[r²SCAN+rVV10] AgIn3Sb2Te2 [P-4m2], (001) facet: ionization energy = 5.4 eV
[DFT (r2SCAN)] chalcopyrite CuGaTe2, (110) facet: ionization energy = 4.9 eV